First-principles data

crystal  space group  case  method  remark  calculated lowest direct bandgap [eV]
ScTaO4  P-4m2  on the lattice of YTaO4  HSE06 hybrid DFT  -  4.139
germanium selenide  -  nanosheet, biaxial strain ε$_∥$ = +3%  DFT (PBE)  doubtful  1.172
ordered Zr$_{0.5}$Ti$_{0.5}$S$_2$  No. 115  -  LAK  -  0.774
Mg6SSe3Te2  P3m1  -  HSEsol  -  2.356